Simulation summary

We ran r2SCAN+U+rVV10 on KCdVCl₆ (Cc) and found that its average vanadium spin moment with its induced spin polarisation included is 2 μ_B. When Rb₅NpF₉ (Cmc2₁) is calculated with r2SCAN+U, the E_hull is 0.0 meV atom⁻¹ and the crystal density is 4.73 g/cm^3. When Ag₂SiSe₃ (Cmc2₁) is calculated with r2SCAN+rVV10 shifted to the HSE06 gap, the n_a(589 nm) is 3.04, the RI at 589 nm (along b) is 3.03 and the refractive index at 589 nm for light polarized along c is 3.19. We ran DFT-r2SCAN on ScPt7Ge2 (I4/mmm) and found that its mean Bader atomic volume of scandium is 9.2 Å^3, its mean Bader atomic volume of platinum is 18.8 Å^3 and its mean Bader atomic volume of germanium is 10.9 Å^3. We ran DFT-HSE06 on Na2CuNiF7 (Imma) and found that its maximum magnitude of the atomic-sphere moment μ(Ni) is 1.69 μ_B, its maximum magnitude of the atomic-sphere moment μ(Cu) is 1.26 μ_B and its maximum magnitude of the atomic-sphere moment μ(F) is 0.12 μ_B. We ran r2SCAN+rVV10 on RbNa₂YI₆ (C2) and found that its calculated E_g^dir is 3.71 eV and its calculated band-gap energy (incl. SOC) is 3.31 eV. When Tl₂Hg₂RhO₆ (C2/m) is calculated with DFT-r2SCAN, the minimum Rh–O interatomic distance is 2.00 angstrom, the minimum Hg–O interatomic distance is 2.08 angstrom and the minimum Tl–O interatomic distance is 2.30 angstrom. When Fe2TaTe3 (P21/m) is calculated with r2SCAN+rVV10, the d(log moment)/d(log volume) is 0.38 and the bulk modulus B is 28.1 GPa. When LaHfTaO₆ (P-31c) is calculated with DFT-r2SCAN, the cohesive energy per atom with spin-orbit coupling (SOC) is 7.39 eV atom⁻¹. We ran DFT-r2SCAN on Hf₃MnRu₂ (P4/mmm) and found that its Fermi-level density of states g(E_F) in the presence of SOC is 0.36 per eV per atom and its cohesive energy per atom with spin-orbit coupling (SOC) is 6.17 eV atom⁻¹. We ran DFT-r2SCAN on Pd2PtZn5 (I4/mmm) and found that its unscreened free-carrier plasma energy ħω_p is 6.18 eV, its minimum unscreened ħω_p over polarizations is 5.87 eV, its lowest bulk plasmon energy is 13.88 eV, its plasmonic quality factor −ε_1/ε_2 at 633 nm is 1.7, its solar-weighted absorptance of an optically thick sample is 25 % and its visible light transmittance of a 10 nm film is 41 %. When TlCeZnTe₃ (Cmcm) is calculated with r2SCAN+rVV10, the E_hull is 25 meV atom⁻¹, the cohesive energy per atom is 3.63 eV atom⁻¹, the crystal density is 6.60 g/cm^3 and the spin-orbit-corrected formation energy per atom is -0.952 eV atom⁻¹. We ran DFT-r2SCAN on TiV(PO₄)₃ (R3c) and found that its oxygen 2p occupation number per atom is 4.9 and its VBM-referenced center of mass of the occupied O 2p partial DOS is -3.02 eV. We ran r2SCAN+rVV10 shifted to the HSE06 gap on C₁₀H₁₁ClN₃O₄P (P-1) and found that its zero-frequency electronic refractive index is 1.77, its optical dielectric constant is 3.14, its optical constant n at 589 nm is 1.84, its birefringence in the long-wavelength limit is 0.503, its Δn at 589 nm is 0.613 and its Abbe's number is 13. When CaCo4O8 (C2/m) is calculated with r2SCAN+U, the modulus of elasticity in shear is 59.6 GPa, the E is 150 GPa, the Poisson's ratio (μ) is 0.26, the crystal density is 4.49 g/cm^3, the bulk modulus B is 93.8 GPa and the A_U is 2.5. We ran DFT-r2SCAN on Ti₅Ru₆Zn (Immm) and found that its interband contribution to ε_2 at 0.5 eV is 51, its interband contribution to ε_2 at 0.75 eV is 29, its interband contribution to ε_2 at 1 eV is 17, its interband contribution to ε_2 at 1.25 eV is 13, its interband contribution to ε_2 at 1.5 eV is 23 and its interband contribution to ε_2 at 2 eV is 31. We ran DFT-r2SCAN on Ca₂Pd₃As₃ (Immm) and found that its unscreened free-carrier plasma energy ħω_p is 3.16 eV, its minimum unscreened ħω_p over polarizations is 2.15 eV, its lowest bulk plasmon energy is 14.62 eV, its plasmonic quality factor −ε_1/ε_2 at 633 nm is 0.02, its solar-weighted absorptance of an optically thick sample is 51 % and its visible light transmittance of a 10 nm film is 38 %. We ran r2SCAN+rVV10 on KPbAs (P6₃mc) and found that its ab-plane hole mass is 0.66 m0 and its hole effective mass along the c axis is 0.27 m0. When CuIn₂S₄ (Imma) is calculated with r2SCAN shifted to the HSE06 gap, the n_a(589 nm) is 2.15, the RI at 589 nm (along b) is 3.41 and the refractive index at 589 nm for light polarized along c is 2.57. When Rh6Ga2B (Fm-3m) is calculated with DFT-r2SCAN, the unscreened free-carrier plasma energy ħω_p is 4.85 eV, the lowest bulk plasmon energy is 19.79 eV, the plasmonic quality factor −ε_1/ε_2 at 633 nm is 0.02, the solar-weighted absorptance of an optically thick sample is 36 %, the visible light transmittance of a 10 nm film is 15 % and the mean imaginary part of the interband dielectric function from 800 to 2500 nm is 41. We ran DFT-r2SCAN on MgMnZrS4 (Imma) and found that its hole effective mass along a is 0.69 m0, its hole effective mass along b is 1.3 m0 and its hole effective mass along the c axis is 3.2 m0. We ran DFT-r2SCAN on AuGe (P6₃/mmc) and found that its 400–700 nm absorption cross section per volume of a sphere in water in the small-particle limit is 12 μm²/μm³ and its 700–1350 nm absorption cross section per volume of a sphere in water in the small-particle limit is 2.8 μm²/μm³. We ran DFT-r2SCAN on NaClO₂ (C2/c) and found that its modulus of elasticity in shear is 14.2 GPa, its E is 36.4 GPa, its Poisson's ratio (μ) is 0.28, its crystal density is 2.55 g/cm^3, its bulk modulus B is 24.6 GPa and its A_U is 2.0. Experimentally, it has a density of 2.5 g/cm³. We ran DFT-r2SCAN on ZrTiCo2 (Cmcm) and found that its Zr 4d partial density of states at the Fermi level per eV per Zr atom is 0.63, its Ti 3d partial density of states at the Fermi level per eV per Ti atom is 0.76 and its Co 3d partial density of states at the Fermi level per eV per Co atom is 0.19. We ran r2SCAN+rVV10 on Y₄SnSe₂ (Cmcm) and found that its mean Bader atomic volume of yttrium is 19.4 Å^3, its mean Bader atomic volume of tin is 45.5 Å^3 and its mean Bader atomic volume of selenium is 31.8 Å^3. When RhPd₂Au (R-3m) is calculated with DFT-r2SCAN, the C11 is 282 GPa, the C12 is 138 GPa, the C13 is 129 GPa, the C33 is 293 GPa, the C44 is 54.1 GPa and the C14 is 20.8 GPa. We ran DFT-r2SCAN on ScPtAlSi (C2/m) and found that its volume per atom is 16.4 Å3/atom. When C17H17N3O4 (P1) is calculated with DFT-HSE06, the calculated E_g^dir is 3.85 eV and the calculated band-gap energy (incl. SOC) is 3.78 eV. When BaMgCuGe₂ (I-4m2) is calculated with DFT-r2SCAN, the mean imaginary part of the interband dielectric function from 800 to 2500 nm is 14. When KBaCo₂Br₈ (P-1) is calculated with DFT-HSE06, the calculated E_g^dir is 0.52 eV. When Cs₂ThMo₃O₁₂ (Pnnm) is calculated with DFT-r2SCAN, the cesium 5p occupation number per atom is 6.0, the VBM-referenced center of mass of the occupied Cs 5p partial DOS is -5.43 eV, the thorium 6d occupation number per atom is 1.3, the VBM-referenced center of mass of the occupied Th 6d partial DOS is -3.02 eV, the thorium 5f occupation number per atom is 0.6 and the VBM-referenced center of mass of the occupied Th 5f partial DOS is -1.80 eV. When K₂Mn₂C₁₂O₁₂·2H₂O (P2₁/c) is calculated with r2SCAN+rVV10, the C46 is -4.5 GPa.